Within HSE06 on r2SCAN geometries, an O atom (bonded to 1 Ga and 2 Zn; to 2 Ga and 2 Zn without the defect; 3.06 Å from the defect) at an O vacancy (charge +2; the missing O was bonded to 1 Ga and 3 Zn; nearest metals Zn at 2.1 Å, Zn at 2.6 Å, Zn at 2.7 Å, Ga at 2.9 Å and In at 3.5 Å) in amorphous InGaZnO4 (remark: such values missed their lab check; a learned potential made the glass) is found to have an electric quadrupole coupling constant C_Q of the O-17 nucleus of 4.72 MHz.